{"formula": "C28H14Cl2N4", "sg": "P-1, No. 2", "case": "(001) in-plane biaxial strain of +1.5%", "xc": "rVV10", "frequency of the lowest Γ-point optical mode (negative values denote imaginary frequencies) [cm⁻¹]": 49.92}
{"formula": "CoPdPt6Ge4", "sg": "Pm, No. 6", "xc": "SevenNet-0 (machine-learned potential)", "remark": "doubtful: it relaxed to a cell whose proportions differ from the given one's by over 8%", "frequency of the lowest Γ-point optical mode (negative values denote imaginary frequencies) [cm⁻¹]": 29.39}
{"formula": "CdHg2Zn2Se5", "sg": "R3m, No. 160", "xc": "MACE-MPA-0+D3(BJ) (machine-learned potential)", "frequency of the lowest Γ-point optical mode (negative values denote imaginary frequencies) [cm⁻¹]": 12.99}
{"formula": "RbKNaP", "sg": "P63mc", "xc": "PET-MAD-S 1.6 (machine-learned potential)", "frequency of the lowest Γ-point optical mode (negative values denote imaginary frequencies) [cm⁻¹]": 53.21}
{"formula": "Fe2Pt3Pd7", "sg": "C2/m, No. 12", "xc": "SevenNet-l3i5 (machine-learned potential)", "frequency of the lowest Γ-point optical mode (negative values denote imaginary frequencies) [cm⁻¹]": 62.66}
{"formula": "TaAlRu", "sg": "Pmma, No. 51", "xc": "HSE", "frequency of the lowest Γ-point optical mode (negative values denote imaginary frequencies) [cm⁻¹]": 61.87}
{"formula": "Ba2GaSb2", "sg": "Cmc21, No. 36", "xc": "PET-MAD-S 1.6 (machine-learned potential)", "frequency of the lowest Γ-point optical mode (negative values denote imaginary frequencies) [cm⁻¹]": 17.01}
{"formula": "Ga6NP4As", "sg": "P3m1, No. 156", "xc": "BEEF-vdW", "frequency of the lowest Γ-point optical mode (negative values denote imaginary frequencies) [cm⁻¹]": 34.05}
{"formula": "Zr4AsSe5", "sg": "C2/m, No. 12", "xc": "GGA-PBEsol", "frequency of the lowest Γ-point optical mode (negative values denote imaginary frequencies) [cm⁻¹]": 63.74}
{"formula": "Ca2Fe2Cu", "sg": "Immm, No. 71", "xc": "r²SCAN", "remark": "not the ground state", "frequency of the lowest Γ-point optical mode (negative values denote imaginary frequencies) [cm⁻¹]": 92.18}
{"formula": "Zr3Cr2C2N3", "sg": "R3m, No. 160", "xc": "MACE-MPA-0 (machine-learned potential)", "frequency of the lowest Γ-point optical mode (negative values denote imaginary frequencies) [cm⁻¹]": -83.09}
{"formula": "ordered Mg1.5Zn1.5P2", "sg": "P-43m, No. 215", "xc": "MACE-MPA-0 (machine-learned potential)", "frequency of the lowest Γ-point optical mode (negative values denote imaginary frequencies) [cm⁻¹]": -30.37}
{"formula": "CaNiCl4", "sg": "I4/mcm", "xc": "MACE-MPA-0 (machine-learned potential)", "frequency of the lowest Γ-point optical mode (negative values denote imaginary frequencies) [cm⁻¹]": 49.35}
{"formula": "SrCaNi2Al6", "sg": "Amm2, No. 38", "xc": "PET-OMat-S (machine-learned potential)", "frequency of the lowest Γ-point optical mode (negative values denote imaginary frequencies) [cm⁻¹]": 93.37}
{"formula": "U2Hf", "sg": "P6/mmm, No. 191", "xc": "GGA-PBEsol", "frequency of the lowest Γ-point optical mode (negative values denote imaginary frequencies) [cm⁻¹]": 100.1}
{"formula": "InAl3Sb2As2", "sg": "R3m, No. 160", "xc": "MACE-MPA-0 (machine-learned potential)", "frequency of the lowest Γ-point optical mode (negative values denote imaginary frequencies) [cm⁻¹]": 35.22}
{"formula": "Ca4NiPd3Zn2", "sg": "C2", "xc": "PET-OMat-S (machine-learned potential)", "frequency of the lowest Γ-point optical mode (negative values denote imaginary frequencies) [cm⁻¹]": 72.40}
{"formula": "V3Cr4Si", "sg": "Pmmm, No. 47", "xc": "MACE-MPA-0 (machine-learned potential)", "frequency of the lowest Γ-point optical mode (negative values denote imaginary frequencies) [cm⁻¹]": 139.2}
{"formula": "GaAlAs2", "sg": "P3m1", "xc": "GGA-PBEsol", "frequency of the lowest Γ-point optical mode (negative values denote imaginary frequencies) [cm⁻¹]": 39.66}
{"formula": "C12H24MnN6O2S4", "sg": "P21/c, No. 14", "xc": "r2SCAN+D3(BJ)", "frequency of the lowest Γ-point optical mode (negative values denote imaginary frequencies) [cm⁻¹]": 40.66}
{"formula": "TaPCl", "sg": "Cm, No. 8", "xc": "vdW-DF-C09", "frequency of the lowest Γ-point optical mode (negative values denote imaginary frequencies) [cm⁻¹]": 68.21}
{"formula": "Mo2IrO6", "sg": "P-3m1", "xc": "SevenNet-l3i5 (machine-learned potential)", "remark": "not the ground state; doubtful: it relaxed to a cell whose proportions differ from the given one's by over 8%", "frequency of the lowest Γ-point optical mode (negative values denote imaginary frequencies) [cm⁻¹]": 81.68}
{"formula": "Pb3S2Br2", "sg": "C2/m, No. 12", "xc": "MACE-MPA-0 (machine-learned potential)", "frequency of the lowest Γ-point optical mode (negative values denote imaginary frequencies) [cm⁻¹]": 23.41}
{"formula": "CaB2GeO6", "sg": "R-3", "xc": "GGA-PBEsol", "frequency of the lowest Γ-point optical mode (negative values denote imaginary frequencies) [cm⁻¹]": 182.3, "mean clamped-ion dielectric constant": 3.342, "static refractive index n(0) averaged over directions": 1.828, "birefringence n∥ − n⊥ relative to the optic axis": -0.139}
{"formula": "C18H14O2S2", "sg": "P-1, No. 2", "case": "at 1 GPa", "xc": "rVV10", "frequency of the lowest Γ-point optical mode (negative values denote imaginary frequencies) [cm⁻¹]": 59.63}
{"formula": "Cs2KPb2Cl8", "sg": "P-1, No. 2", "xc": "PET-MAD-S 1.6 (machine-learned potential)", "frequency of the lowest Γ-point optical mode (negative values denote imaginary frequencies) [cm⁻¹]": 30.33}
{"formula": "Zn2PtO4", "sg": "Cmmm, No. 65", "xc": "MACE-MPA-0 (machine-learned potential)", "frequency of the lowest Γ-point optical mode (negative values denote imaginary frequencies) [cm⁻¹]": 43.58}
{"formula": "Hf4Ru5Li", "sg": "P4/mmm", "xc": "MACE-MPA-0 (machine-learned potential)", "frequency of the lowest Γ-point optical mode (negative values denote imaginary frequencies) [cm⁻¹]": 41.25}
{"formula": "Sn2Hg2Se3Te", "sg": "R3m", "xc": "PET-OMat-S (machine-learned potential)", "frequency of the lowest Γ-point optical mode (negative values denote imaginary frequencies) [cm⁻¹]": 17.51}
{"formula": "Mn5Fe2Ni7", "sg": "P4/mmm, No. 123", "xc": "SevenNet-l3i5 (machine-learned potential)", "frequency of the lowest Γ-point optical mode (negative values denote imaginary frequencies) [cm⁻¹]": 60.96}
{"formula": "Ni5Ge", "sg": "Cmmm, No. 65", "xc": "PET-OMat-S (machine-learned potential)", "frequency of the lowest Γ-point optical mode (negative values denote imaginary frequencies) [cm⁻¹]": 160.8}
{"formula": "FeCo7", "sg": "Cmmm", "xc": "PET-OMat-S (machine-learned potential)", "frequency of the lowest Γ-point optical mode (negative values denote imaginary frequencies) [cm⁻¹]": 132.8}